DFT results

wurtzite AlN (P63mc), Si on Al's site next to a vacancy of N, charge -3, spin 1/2, about Cs symmetry, nucleus: Al with 4 N at 1.83 to 2.03 Å, 2.77 Å from the atom with the most spin by DD-PBE0 on HSE06 geometries (remark: the sign means little, as η is near 1) -> quadrupole coupling constant C_Q(²⁷Al) 9.28 MHz
α-Al2O3 (R-3c, No. 167), hafnium-hafnium pair (Hf_{Al}–Hf_{Al}), charge +1, spin 1/2, about D3 symmetry, nucleus: Al with 6 O at 1.84 to 1.97 Å, 3.27 Å from the atom with the most spin, mean of 6 alike by DD-PBE0 on HSE06 geometries -> quadrupole coupling constant C_Q(²⁷Al) 2.32 MHz, atomic spin population (Voronoi partitioning) 0.000 electrons